Relaxed structures from a DFT study of In at the coincidence interface of Cu(111) with N-terminated wurtzite AlN(000-1)

They can include metastable forms and reference structures, such as a clean host or a free molecule. Learned potentials proposed many of the starting structures, and made any amorphous part.

A slab (Al36Cu87InN36, net moment 5.9 μB), relaxed in r2SCAN with the first 31 atoms held:
160
Lattice="8.849 2.1896 0 -6.3207 6.5687 0 0 0 35.87" pbc="T T F"
N 1.267 1.196 14.029
N 4.219 1.945 14.029
N 7.164 2.667 14.021
N -0.851 3.387 14.015
N 2.095 4.127 14.029
N 5.051 4.865 14.015
N -2.94 5.584 14.015
N -0.003 6.316 14.021
N 2.949 7.043 14.021
Al 0.829 2.896 14.648
Al 3.787 3.656 14.648
Al -3.355 7.284 14.648
Al -4.211 4.38 14.658
Al 6.729 4.367 14.658
Al -1.257 5.089 14.658
Al 1.676 5.836 14.672
Al -0.412 8.021 14.672
Al 2.525 8.737 14.672
Cu -0.004 0.984 17.049
Cu 6.314 3.134 16.995
Cu -1.249 3.168 16.955
Cu -2.552 5.348 16.955
Cu 0.017 5.346 16.995
Cu 2.546 5.334 17.049
Cu 5.061 5.319 16.955
Cu -5.071 5.355 16.995
Cu -1.282 7.519 17.049
Cu 1.263 7.531 16.978
Cu 2.513 0.97 17.111
Cu 3.792 3.136 17.111
Cu 1.276 3.161 17.111
N 0.842 2.909 6.502
N 4.634 6.559 6.502
N -0.423 8.018 6.501
N 3.791 3.639 6.729
N 6.741 4.369 6.729
N -1.265 5.098 6.729
N 1.684 5.828 6.728
N -3.372 7.289 6.729
N 2.527 8.748 6.728
Al 1.244 1.284 7.069
Al 4.29 1.914 7.068
Al 7.104 2.61 7.066
Al -0.767 3.373 7.067
Al 2.047 4.07 7.069
Al 5.036 4.933 7.067
Al -3.008 5.53 7.067
Al -0.02 6.393 7.066
Al 3.025 7.023 7.066
N 1.265 1.201 9.017
N 4.208 1.938 9.017
N 7.166 2.669 9.015
N -0.848 3.396 9.016
N 2.109 4.129 9.017
N 5.055 4.851 9.016
N -2.947 5.59 9.016
N 0.001 6.31 9.015
N 2.943 7.047 9.015
Al 0.842 2.908 9.585
Al 3.79 3.639 9.596
Al 6.74 4.368 9.592
Al -1.264 5.098 9.592
Al 1.685 5.829 9.594
Al 4.634 6.56 9.58
Al -3.372 7.289 9.596
Al -0.423 8.018 9.583
Al 2.527 8.748 9.594
N 0.842 2.907 11.512
N 3.789 3.64 11.519
N 6.737 4.367 11.512
N -1.262 5.097 11.511
N 1.685 5.829 11.515
N 4.634 6.562 11.505
N -3.37 7.29 11.519
N -0.423 8.017 11.508
N 2.526 8.749 11.515
Al 1.263 1.203 12.104
Al 4.216 1.938 12.104
Al 7.161 2.665 12.1
Al -0.847 3.392 12.094
Al 2.102 4.127 12.104
Al 5.054 4.86 12.094
Al -2.947 5.584 12.094
Al 0 6.315 12.099
Al 2.949 7.046 12.1
Cu -0.01 2.424 19.118
Cu 5.07 2.409 19.134
Cu 7.582 2.41 19.109
Cu -3.802 4.603 19.062
Cu -1.267 4.617 19.065
Cu 1.264 4.625 19.133
Cu 3.8 4.61 19.123
Cu 6.326 4.604 19.065
Cu -5.074 6.789 19.131
Cu -2.531 6.79 19.119
Cu 0.006 6.8 19.11
Cu 2.522 6.801 19.11
Cu 2.527 2.418 19.161
Cu -2.535 3.874 21.134
Cu -1.278 1.681 21.16
Cu 1.251 1.68 21.18
Cu 3.795 1.682 21.187
Cu 6.322 1.68 21.185
Cu -0.013 3.876 21.161
Cu 2.525 3.881 21.188
Cu 5.06 3.877 21.169
Cu -3.795 6.056 21.163
Cu -1.264 6.061 21.16
Cu 1.263 6.069 21.18
Cu 3.794 6.07 21.163
Cu 2.52 8.248 21.18
Cu -0.014 0.948 23.234
Cu 2.519 0.951 23.23
Cu -1.279 3.138 23.221
Cu 1.252 3.143 23.228
Cu 3.791 3.144 23.243
Cu 6.314 3.14 23.248
Cu -5.06 5.329 23.239
Cu -2.535 5.329 23.221
Cu -0.005 5.331 23.228
Cu 2.531 5.335 23.241
Cu 5.054 5.333 23.235
Cu -1.268 7.519 23.243
Cu 1.262 7.517 23.254
Cu -0.017 2.402 25.28
Cu 2.513 2.407 25.287
Cu 5.05 2.411 25.315
Cu 7.582 2.399 25.313
Cu -3.801 4.593 25.307
Cu -1.278 4.596 25.274
Cu 1.256 4.599 25.284
Cu 3.797 4.599 25.308
Cu 6.312 4.59 25.312
Cu -5.071 6.781 25.293
Cu -2.546 6.786 25.287
Cu -0.008 6.789 25.302
Cu 2.534 6.781 25.315
Cu 1.247 1.671 27.335
Cu 3.781 1.678 27.334
Cu 0 3.856 27.32
Cu 2.526 3.866 27.329
Cu -1.273 6.051 27.32
Cu 1.26 6.051 27.339
Cu -1.289 1.661 27.366
Cu 6.311 1.712 27.388
Cu -2.554 3.846 27.358
Cu 5.062 3.88 27.432
Cu -3.826 6.031 27.358
Cu 3.81 6.045 27.425
Cu 2.541 8.217 27.387
Cu -0.029 0.911 29.329
Cu 3.726 3.091 29.337
Cu -1.262 3.152 29.316
Cu -2.502 5.329 29.309
Cu 2.447 5.282 29.335
Cu 1.227 7.49 29.332
Cu 2.52 0.897 29.354
Cu -0.04 5.349 29.402
Cu -1.3 7.506 29.35
In 1.227 3.094 30.19

A slab (Al36Cu87InN36, net moment 4.9 μB), relaxed in r2SCAN with the first 31 atoms held:
160
Lattice="8.849 2.1896 0 -6.3207 6.5687 0 0 0 35.87" pbc="T T F"
N 1.267 1.196 14.029
N 4.219 1.945 14.029
N 7.164 2.667 14.021
N -0.851 3.387 14.015
N 2.095 4.127 14.029
N 5.051 4.865 14.015
N -2.94 5.584 14.015
N -0.003 6.316 14.021
N 2.949 7.043 14.021
Al 0.829 2.896 14.648
Al 3.787 3.656 14.648
Al -3.355 7.284 14.648
Al -4.211 4.38 14.658
Al 6.729 4.367 14.658
Al -1.257 5.089 14.658
Al 1.676 5.836 14.672
Al -0.412 8.021 14.672
Al 2.525 8.737 14.672
Cu -0.004 0.984 17.049
Cu 6.314 3.134 16.995
Cu -1.249 3.168 16.955
Cu -2.552 5.348 16.955
Cu 0.017 5.346 16.995
Cu 2.546 5.334 17.049
Cu 5.061 5.319 16.955
Cu -5.071 5.355 16.995
Cu -1.282 7.519 17.049
Cu 1.263 7.531 16.978
Cu 2.513 0.97 17.111
Cu 3.792 3.136 17.111
Cu 1.276 3.161 17.111
In 5.095 4.692 4.863
N 0.843 2.901 6.519
N 3.864 3.706 6.516
N 6.643 4.394 6.516
N 4.659 6.458 6.49
N -0.424 8.02 6.488
N -1.262 5.086 6.701
N 1.687 5.816 6.7
N -3.368 7.283 6.711
N 2.525 8.742 6.71
Al 4.274 1.978 7
Al 7.087 2.674 6.998
Al -0.824 3.323 6.997
Al 2.121 4.052 6.998
Al 1.246 1.274 7.08
Al -2.998 5.521 7.056
Al -0.02 6.39 7.056
Al 3.02 7.01 7.056
Al 5.051 4.867 7.354
N 1.265 1.198 9.017
N 4.204 1.949 8.986
N 7.163 2.679 8.984
N -0.86 3.389 8.983
N 2.122 4.128 8.985
N -2.959 5.577 8.999
N 0.001 6.31 9.002
N 2.96 7.041 8.997
N 5.053 4.857 9.173
Al 0.839 2.92 9.545
Al -2.079 2.17 9.631
Al 3.766 3.618 9.636
Al -1.262 5.089 9.57
Al 1.687 5.82 9.572
Al -3.364 7.293 9.576
Al -0.425 8.025 9.55
Al 2.518 8.748 9.575
Al -4.222 4.394 9.65
N 0.841 2.91 11.494
N 3.781 3.632 11.542
N -4.218 4.384 11.541
N 6.748 4.364 11.535
N -1.265 5.095 11.499
N 1.688 5.829 11.503
N -3.367 7.288 11.507
N -0.423 8.019 11.493
N 2.524 8.746 11.503
Al 1.262 1.205 12.089
Al 4.218 1.931 12.106
Al 7.162 2.658 12.102
Al -0.839 3.395 12.095
Al 2.094 4.126 12.105
Al 5.055 4.857 12.094
Al -2.94 5.591 12.102
Al -0.001 6.316 12.085
Al 2.94 7.05 12.108
Cu -0.01 2.426 19.12
Cu 5.069 2.411 19.132
Cu 7.582 2.413 19.11
Cu -3.804 4.604 19.064
Cu -1.269 4.619 19.066
Cu 1.262 4.626 19.133
Cu 3.798 4.612 19.119
Cu 6.325 4.606 19.068
Cu -5.075 6.79 19.131
Cu -2.533 6.79 19.118
Cu 0.004 6.803 19.111
Cu 2.52 6.803 19.11
Cu 2.524 2.419 19.16
Cu -2.535 3.877 21.136
Cu -1.279 1.685 21.164
Cu 1.251 1.682 21.18
Cu 3.792 1.682 21.181
Cu 6.319 1.686 21.183
Cu -0.017 3.878 21.167
Cu 2.519 3.881 21.183
Cu 5.054 3.88 21.169
Cu -3.796 6.057 21.163
Cu -1.266 6.062 21.163
Cu 1.256 6.071 21.181
Cu 3.788 6.069 21.162
Cu 2.517 8.252 21.18
Cu -0.015 0.953 23.236
Cu 2.52 0.951 23.227
Cu -1.284 3.146 23.235
Cu 1.249 3.143 23.232
Cu 3.784 3.145 23.232
Cu 6.31 3.152 23.247
Cu -5.063 5.33 23.232
Cu -2.536 5.331 23.23
Cu -0.013 5.335 23.241
Cu 2.519 5.337 23.234
Cu 5.052 5.337 23.231
Cu -1.271 7.524 23.235
Cu 1.254 7.525 23.248
Cu -0.022 2.411 25.288
Cu 2.513 2.407 25.284
Cu 5.043 2.417 25.3
Cu 7.57 2.417 25.306
Cu -3.8 4.597 25.3
Cu -1.281 4.601 25.31
Cu 1.244 4.595 25.291
Cu 3.784 4.599 25.287
Cu 6.305 4.605 25.328
Cu -5.064 6.784 25.283
Cu -2.539 6.789 25.291
Cu -0.022 6.8 25.304
Cu 2.52 6.784 25.295
Cu 1.238 1.682 27.314
Cu 3.794 1.666 27.328
Cu 2.525 3.876 27.317
Cu 1.243 6.057 27.314
Cu 2.51 8.244 27.321
Cu -1.295 1.696 27.397
Cu 6.311 1.726 27.38
Cu -0.054 3.847 27.376
Cu -2.542 3.868 27.401
Cu 5.057 3.882 27.396
Cu -3.78 6.029 27.359
Cu -1.297 6.034 27.374
Cu 3.822 6.033 27.367
Cu 0.053 0.914 29.311
Cu 2.52 0.941 29.339
Cu 1.249 3.132 29.336
Cu 3.715 3.093 29.316
Cu -5.107 5.327 29.313
Cu 2.513 5.309 29.335
Cu 0.043 5.36 29.324
Cu -1.274 7.517 29.32
Cu 1.264 7.505 29.348

A slab (Al36Cu87InN36, net moment 5.9 μB), relaxed in r2SCAN with the first 31 atoms held:
160
Lattice="8.849 2.1896 0 -6.3207 6.5687 0 0 0 35.87" pbc="T T F"
N 1.267 1.196 14.029
N 4.219 1.945 14.029
N 7.164 2.667 14.021
N -0.851 3.387 14.015
N 2.095 4.127 14.029
N 5.051 4.865 14.015
N -2.94 5.584 14.015
N -0.003 6.316 14.021
N 2.949 7.043 14.021
Al 0.829 2.896 14.648
Al 3.787 3.656 14.648
Al -3.355 7.284 14.648
Al -4.211 4.38 14.658
Al 6.729 4.367 14.658
Al -1.257 5.089 14.658
Al 1.676 5.836 14.672
Al -0.412 8.021 14.672
Al 2.525 8.737 14.672
Cu -0.004 0.984 17.049
Cu 6.314 3.134 16.995
Cu -1.249 3.168 16.955
Cu -2.552 5.348 16.955
Cu 0.017 5.346 16.995
Cu 2.546 5.334 17.049
Cu 5.061 5.319 16.955
Cu -5.071 5.355 16.995
Cu -1.282 7.519 17.049
Cu 1.263 7.531 16.978
Cu 2.513 0.97 17.111
Cu 3.792 3.136 17.111
Cu 1.276 3.161 17.111
N 0.842 2.909 6.502
N 4.634 6.559 6.502
N -0.423 8.018 6.501
N 3.791 3.639 6.729
N 6.741 4.369 6.729
N -1.265 5.099 6.729
N 1.684 5.829 6.728
N -3.372 7.289 6.729
N 2.527 8.749 6.728
Al 1.244 1.284 7.069
Al 4.289 1.914 7.068
Al 7.104 2.61 7.066
Al -0.767 3.373 7.068
Al 2.047 4.07 7.069
Al 5.036 4.934 7.067
Al -3.008 5.53 7.067
Al -0.02 6.393 7.066
Al 3.025 7.023 7.066
N 1.265 1.201 9.017
N 4.208 1.938 9.017
N 7.166 2.669 9.015
N -0.849 3.396 9.016
N 2.109 4.129 9.018
N 5.055 4.851 9.016
N -2.947 5.59 9.016
N 0.001 6.311 9.015
N 2.943 7.047 9.015
Al 0.842 2.908 9.585
Al 3.79 3.639 9.596
Al 6.74 4.368 9.592
Al -1.264 5.099 9.592
Al 1.684 5.829 9.595
Al 4.634 6.56 9.58
Al -3.372 7.289 9.596
Al -0.423 8.018 9.583
Al 2.527 8.748 9.595
N 0.841 2.907 11.512
N 3.789 3.64 11.519
N 6.738 4.367 11.512
N -1.263 5.097 11.512
N 1.685 5.829 11.515
N 4.634 6.562 11.505
N -3.37 7.29 11.519
N -0.423 8.017 11.508
N 2.526 8.749 11.515
Al 1.263 1.203 12.104
Al 4.216 1.938 12.104
Al 7.161 2.665 12.1
Al -0.847 3.392 12.094
Al 2.102 4.127 12.104
Al 5.054 4.86 12.094
Al -2.947 5.584 12.094
Al 0 6.315 12.099
Al 2.949 7.046 12.099
Cu -0.01 2.424 19.117
Cu 5.069 2.409 19.133
Cu 7.582 2.41 19.11
Cu -3.803 4.602 19.066
Cu -1.269 4.616 19.066
Cu 1.262 4.624 19.133
Cu 3.798 4.61 19.118
Cu 6.326 4.604 19.066
Cu -5.074 6.788 19.131
Cu -2.533 6.788 19.118
Cu 0.004 6.8 19.111
Cu 2.52 6.8 19.111
Cu 2.526 2.417 19.16
Cu -2.534 3.872 21.139
Cu -1.275 1.683 21.162
Cu 1.253 1.68 21.18
Cu 3.794 1.681 21.181
Cu 6.321 1.683 21.182
Cu -0.016 3.874 21.165
Cu 2.522 3.88 21.182
Cu 5.057 3.88 21.166
Cu -3.794 6.053 21.164
Cu -1.267 6.058 21.163
Cu 1.256 6.067 21.183
Cu 3.79 6.066 21.165
Cu 2.521 8.247 21.181
Cu -0.009 0.947 23.236
Cu 2.523 0.944 23.227
Cu -1.28 3.138 23.236
Cu 1.25 3.137 23.229
Cu 3.785 3.143 23.229
Cu 6.313 3.144 23.237
Cu -5.059 5.324 23.236
Cu -2.534 5.321 23.235
Cu -0.014 5.325 23.235
Cu 2.519 5.329 23.236
Cu 5.053 5.332 23.237
Cu -1.271 7.518 23.235
Cu 1.256 7.518 23.249
Cu -0.019 2.407 25.296
Cu 2.517 2.405 25.276
Cu 5.046 2.418 25.289
Cu 7.575 2.416 25.297
Cu -3.789 4.586 25.32
Cu -1.288 4.587 25.32
Cu 1.242 4.59 25.288
Cu 3.787 4.6 25.296
Cu 6.31 4.613 25.323
Cu -5.058 6.776 25.288
Cu -2.538 6.776 25.295
Cu -0.019 6.782 25.297
Cu 2.524 6.779 25.297
Cu 1.246 1.667 27.324
Cu 3.783 1.662 27.323
Cu 6.311 1.673 27.325
Cu 2.52 3.861 27.323
Cu 1.247 6.048 27.324
Cu 2.517 8.232 27.324
Cu -1.276 1.694 27.371
Cu -0.033 3.845 27.364
Cu 5.045 3.884 27.367
Cu -3.783 6.033 27.364
Cu -1.298 6.035 27.368
Cu 3.803 6.034 27.368
In -2.538 3.858 28.493
Cu 0.005 0.914 29.35
Cu 2.508 0.953 29.347
Cu 1.271 3.122 29.347
Cu 3.767 3.109 29.348
Cu 6.315 3.109 29.327
Cu -5.087 5.317 29.325
Cu -0.002 5.329 29.325
Cu 2.487 5.311 29.346
Cu -1.266 7.531 29.35
Cu 1.251 7.505 29.384

A slab (Al36Cu87InN36, net moment 2.9 μB), relaxed in r2SCAN with the first 31 atoms held:
160
Lattice="8.849 2.1896 0 -6.3207 6.5687 0 0 0 35.87" pbc="T T F"
N 1.267 1.196 14.029
N 4.219 1.945 14.029
N 7.164 2.667 14.021
N -0.851 3.387 14.015
N 2.095 4.127 14.029
N 5.051 4.865 14.015
N -2.94 5.584 14.015
N -0.003 6.316 14.021
N 2.949 7.043 14.021
Al 0.829 2.896 14.648
Al 3.787 3.656 14.648
Al -3.355 7.284 14.648
Al -4.211 4.38 14.658
Al 6.729 4.367 14.658
Al -1.257 5.089 14.658
Al 1.676 5.836 14.672
Al -0.412 8.021 14.672
Al 2.525 8.737 14.672
Cu -0.004 0.984 17.049
Cu 6.314 3.134 16.995
Cu -1.249 3.168 16.955
Cu -2.552 5.348 16.955
Cu 0.017 5.346 16.995
Cu 2.546 5.334 17.049
Cu 5.061 5.319 16.955
Cu -5.071 5.355 16.995
Cu -1.282 7.519 17.049
Cu 1.263 7.531 16.978
Cu 2.513 0.97 17.111
Cu 3.792 3.136 17.111
Cu 1.276 3.161 17.111
In 0.409 4.66 4.923
N 0.826 2.971 6.473
N -1.183 5.064 6.488
N 1.627 5.76 6.487
N 4.64 6.536 6.496
N -0.417 7.994 6.559
N -3.366 7.276 6.682
N 2.527 8.734 6.681
N 3.786 3.623 6.766
N 6.752 4.357 6.765
Al -2.92 5.499 6.939
Al 2.961 6.954 6.939
Al 1.245 1.278 7.016
Al 4.29 1.899 7.093
Al 7.111 2.597 7.091
Al 5.041 4.913 7.082
Al -0.011 6.356 7.127
Al -0.819 3.405 7.169
Al 2.079 4.123 7.171
N 1.261 1.217 8.969
N 4.206 1.939 9.033
N 7.167 2.67 9.03
N 5.056 4.848 9.028
N -2.93 5.588 8.952
N 0.001 6.308 9.045
N 2.93 7.038 8.951
N -0.838 3.394 9.06
N 2.1 4.123 9.061
Al -4.22 4.387 9.524
Al 0.844 2.898 9.629
Al 3.795 3.637 9.615
Al 6.737 4.364 9.611
Al -1.272 5.108 9.604
Al 1.687 5.841 9.607
Al -3.374 7.275 9.563
Al -0.422 8.016 9.592
Al 2.535 8.737 9.562
N 0.843 2.901 11.533
N 3.79 3.64 11.53
N 6.737 4.367 11.523
N -1.267 5.098 11.519
N 1.689 5.832 11.523
N 4.633 6.567 11.478
N -3.375 7.286 11.5
N -0.423 8.019 11.516
N 2.532 8.747 11.496
Al 1.265 1.195 12.107
Al 4.213 1.934 12.1
Al 7.165 2.663 12.096
Al -0.85 3.393 12.1
Al 2.105 4.129 12.11
Al 5.052 4.868 12.089
Al -2.953 5.583 12.089
Al -0.001 6.316 12.1
Al 2.955 7.048 12.095
Cu -0.007 2.424 19.122
Cu 5.07 2.408 19.131
Cu 7.583 2.412 19.11
Cu -3.802 4.601 19.064
Cu -1.267 4.616 19.068
Cu 1.263 4.625 19.132
Cu 3.799 4.61 19.119
Cu 6.328 4.604 19.066
Cu -5.073 6.789 19.133
Cu -2.533 6.787 19.117
Cu 0.005 6.801 19.11
Cu 2.522 6.801 19.11
Cu 2.526 2.417 19.16
Cu -2.531 3.87 21.137
Cu -1.274 1.684 21.165
Cu 1.255 1.679 21.186
Cu 3.796 1.677 21.179
Cu 6.323 1.681 21.183
Cu -0.011 3.875 21.17
Cu 2.522 3.879 21.182
Cu 5.057 3.875 21.163
Cu -3.792 6.051 21.164
Cu -1.262 6.057 21.161
Cu 1.259 6.069 21.182
Cu 3.791 6.066 21.161
Cu 2.519 8.251 21.181
Cu 2.527 0.942 23.228
Cu -0.009 0.952 23.243
Cu -1.273 3.145 23.24
Cu 1.256 3.14 23.238
Cu 3.788 3.138 23.224
Cu 6.316 3.146 23.235
Cu -5.062 5.328 23.231
Cu -2.526 5.322 23.23
Cu -0.009 5.331 23.244
Cu 2.522 5.333 23.233
Cu 5.055 5.33 23.224
Cu -1.267 7.515 23.234
Cu 1.258 7.522 23.254
Cu -0.013 2.411 25.303
Cu 2.524 2.396 25.282
Cu 5.054 2.407 25.285
Cu 7.575 2.421 25.308
Cu -3.795 4.59 25.282
Cu -1.27 4.6 25.334
Cu 1.248 4.596 25.295
Cu 3.786 4.587 25.277
Cu 6.318 4.599 25.308
Cu -5.057 6.777 25.289
Cu -2.529 6.774 25.293
Cu -0.014 6.789 25.309
Cu 2.515 6.777 25.3
Cu 1.247 1.666 27.317
Cu 3.8 1.661 27.319
Cu 5.082 3.846 27.349
Cu 2.507 3.869 27.311
Cu 3.791 6.047 27.312
Cu 2.517 8.24 27.318
Cu -1.281 1.705 27.431
Cu 6.335 1.697 27.356
Cu -2.521 3.864 27.388
Cu -0.03 3.864 27.406
Cu -3.763 6.019 27.362
Cu -1.271 6.041 27.415
Cu 1.206 6.029 27.373
Cu 0.099 0.884 29.325
Cu 2.572 0.926 29.339
Cu 1.311 3.076 29.311
Cu 3.757 3.135 29.342
Cu -5.076 5.29 29.339
Cu 2.504 5.305 29.341
Cu 4.959 5.303 29.284
Cu 1.28 7.514 29.317
Cu -1.236 7.635 29.299

A slab (Al36Cu87InN36, net moment 4.9 μB), relaxed in r2SCAN with the first 31 atoms held:
160
Lattice="8.849 2.1896 0 -6.3207 6.5687 0 0 0 35.87" pbc="T T F"
N 1.267 1.196 14.029
N 4.219 1.945 14.029
N 7.164 2.667 14.021
N -0.851 3.387 14.015
N 2.095 4.127 14.029
N 5.051 4.865 14.015
N -2.94 5.584 14.015
N -0.003 6.316 14.021
N 2.949 7.043 14.021
Al 0.829 2.896 14.648
Al 3.787 3.656 14.648
Al -3.355 7.284 14.648
Al -4.211 4.38 14.658
Al 6.729 4.367 14.658
Al -1.257 5.089 14.658
Al 1.676 5.836 14.672
Al -0.412 8.021 14.672
Al 2.525 8.737 14.672
Cu -0.004 0.984 17.049
Cu 6.314 3.134 16.995
Cu -1.249 3.168 16.955
Cu -2.552 5.348 16.955
Cu 0.017 5.346 16.995
Cu 2.546 5.334 17.049
Cu 5.061 5.319 16.955
Cu -5.071 5.355 16.995
Cu -1.282 7.519 17.049
Cu 1.263 7.531 16.978
Cu 2.513 0.97 17.111
Cu 3.792 3.136 17.111
Cu 1.276 3.161 17.111
In 5.094 4.698 4.862
N 0.843 2.902 6.518
N 3.864 3.707 6.514
N 6.643 4.394 6.515
N 4.658 6.459 6.49
N -0.424 8.02 6.488
N -1.262 5.086 6.701
N 1.686 5.816 6.7
N -3.368 7.284 6.71
N 2.525 8.742 6.709
Al 4.274 1.979 6.998
Al 7.087 2.674 6.997
Al -0.824 3.323 6.997
Al 2.121 4.052 6.997
Al 1.246 1.274 7.08
Al -2.998 5.521 7.056
Al -0.02 6.39 7.056
Al 3.02 7.01 7.056
Al 5.051 4.867 7.353
N 1.265 1.198 9.017
N 4.204 1.949 8.985
N 7.163 2.679 8.983
N -0.86 3.389 8.983
N 2.122 4.128 8.984
N -2.959 5.577 8.998
N 0.001 6.31 9.002
N 2.96 7.041 8.997
N 5.053 4.858 9.173
Al 0.839 2.92 9.545
Al -0.425 8.025 9.55
Al -2.079 2.17 9.63
Al 3.766 3.618 9.635
Al -4.222 4.394 9.65
Al -1.262 5.089 9.57
Al 1.687 5.82 9.572
Al -3.364 7.293 9.576
Al 2.518 8.748 9.575
N 0.841 2.91 11.494
N 3.781 3.632 11.542
N -4.218 4.384 11.541
N 6.748 4.364 11.534
N -1.265 5.095 11.499
N 1.688 5.829 11.502
N -3.367 7.288 11.507
N -0.423 8.019 11.493
N 2.524 8.746 11.503
Al 1.262 1.205 12.088
Al 4.218 1.931 12.105
Al 7.162 2.658 12.102
Al -0.839 3.395 12.095
Al 2.094 4.126 12.105
Al 5.055 4.857 12.094
Al -2.94 5.591 12.102
Al -0.001 6.316 12.085
Al 2.94 7.05 12.108
Cu -0.008 2.426 19.118
Cu 5.072 2.411 19.132
Cu 7.585 2.412 19.109
Cu -3.801 4.604 19.065
Cu -1.266 4.619 19.065
Cu 1.265 4.626 19.134
Cu 3.8 4.612 19.121
Cu 6.327 4.606 19.068
Cu -5.073 6.79 19.13
Cu -2.53 6.791 19.119
Cu 0.008 6.801 19.11
Cu 2.523 6.802 19.11
Cu 2.528 2.421 19.16
Cu -2.532 3.875 21.137
Cu -1.274 1.683 21.16
Cu 1.255 1.683 21.178
Cu 3.797 1.684 21.183
Cu 6.325 1.683 21.182
Cu -0.013 3.878 21.165
Cu 2.525 3.882 21.187
Cu 5.059 3.879 21.171
Cu -3.792 6.059 21.162
Cu -1.261 6.061 21.161
Cu 1.264 6.071 21.182
Cu 3.794 6.068 21.165
Cu 2.523 8.251 21.181
Cu -0.008 0.954 23.233
Cu 2.523 0.954 23.225
Cu -1.277 3.14 23.231
Cu 1.252 3.145 23.23
Cu 3.79 3.147 23.239
Cu 6.319 3.148 23.244
Cu -5.055 5.33 23.234
Cu -2.532 5.33 23.224
Cu -0.003 5.335 23.232
Cu 2.529 5.337 23.242
Cu 5.059 5.335 23.239
Cu -1.264 7.523 23.233
Cu 1.264 7.524 23.253
Cu -0.016 2.409 25.292
Cu 2.514 2.411 25.283
Cu 5.056 2.417 25.295
Cu 7.587 2.414 25.308
Cu -3.796 4.592 25.308
Cu -1.274 4.596 25.283
Cu 1.249 4.597 25.291
Cu 3.794 4.602 25.304
Cu 6.32 4.596 25.332
Cu -5.061 6.782 25.285
Cu -2.539 6.791 25.279
Cu -0.008 6.798 25.3
Cu 2.538 6.784 25.307
Cu 1.246 1.668 27.32
Cu 3.805 1.684 27.311
Cu 2.526 3.876 27.318
Cu -3.824 6.034 27.35
Cu -1.27 6.051 27.313
Cu 1.264 6.059 27.319
Cu -1.276 1.681 27.412
Cu 6.325 1.732 27.371
Cu -0.048 3.849 27.365
Cu -2.536 3.852 27.389
Cu 5.066 3.886 27.404
Cu 3.822 6.048 27.431
Cu 2.537 8.215 27.355
Cu 0.086 0.856 29.298
Cu 2.543 0.967 29.342
Cu 1.224 3.099 29.341
Cu 3.715 3.116 29.31
Cu 2.423 5.262 29.325
Cu -2.499 5.412 29.285
Cu -0.021 5.351 29.342
Cu -1.27 7.537 29.339
Cu 1.254 7.495 29.315
